DFT results

[LDA (VWN)] ordered Hf0.25Ti0.25Zr0.5N in Pmm2, no. 25, (1,1) superlattice: average DOS within approximately ±0.4 eV of the Fermi level = 0.293 states/eV per atom
[PET-OMat-S+D3(BJ) (machine-learned potential)] ZrAsBr, sheet: E_form = -0.92 eV atom⁻¹
[DFT (PBEsol)] ordered Zr0.5Ti0.5 in P-6m2, no. 187, (1,1) superlattice: cell volume per atom = 19.6 Å³/atom
[DFT (PBEsol)] ordered PtNiGe0.5Si1.5 in Pm, no. 6: unit cell dimension a = 5.398 Å, b lattice parameter = 3.465 Å, c-axis length = 5.837 Å, D_calc = 10.11 g/cm3, mean nearest-neighbour distance = 2.345 Å, conventional unit cell angle β = 90.21 °
[PBE+D3(BJ)] HfSSe in P3m1, no. 156, (3,3) superlattice: incompressibility = 39 GPa
[SevenNet-0 (machine-learned potential)] AgGa2LiO4 in P3m1, no. 156, (1,1) superlattice: Hill shear modulus = 23.06 GPa, modulus of elasticity (Hill average) = 63.75 GPa, C11 = 135.9 GPa, C12 = 78.48 GPa, C13 = 59.67 GPa, C33 = 145.0 GPa
[r2SCAN meta-GGA] Co2Cu3Ir2Ni in P2, no. 3, (1,1) superlattice: net magnetic moment μ = 0.71 μB/atom
[DFT (PBE)] GaN3Sc2 in Immm, no. 71: directional harmonic mean hole mass ⟨1/m_h*⟩⁻¹ = 0.439 m_e
[rSCAN] Ti2TaNbCu2Ru2 in Pmmm, 1 + 1 superlattice: average DOS within approximately ±0.4 eV of the Fermi level = 0.682 states/eV per atom
[DFT (PBEsol)] LaScTa2O8 in Cm: E_form = -3.20 eV atom⁻¹
[PBE+D3(BJ)] indium monoselenide, 2D sheet: unit cell dimension a = 4.022 Å, mean nearest-neighbour distance = 2.660 Å, vertical distance between the top and bottom atoms = 5.389 Å
[r2SCAN meta-GGA] CoCu3NiPt in P3m1, no. 156, (2,2) superlattice: calculated band gap = 0.00 eV
[PBE+D3(BJ)] PtSe2, sheet, two layers, parallel, Se over Se: unit cell dimension a = 3.707 Å, mean nearest-neighbour distance = 2.516 Å, vertical distance between the top and bottom atoms = 8.822 Å, interlayer separation d (center to center) = 6.175 Å
[GW (G0W0 from PBE)] ordered Al0.5Ga0.5P0.5As0.5 in R3m, no. 160, (2,2) superlattice: calculated band gap = 1.84 eV
[DFT-LDA] ordered Na0.5Li0.5NbO3 in R3, no. 146: cell volume per atom = 11.0 Å³/atom
[DFT (PBEsol)] Al2AsBInPSb2 in Pm, no. 6, (2,2) superlattice: average DOS within approximately ±0.4 eV of the Fermi level = 0.084 states/eV per atom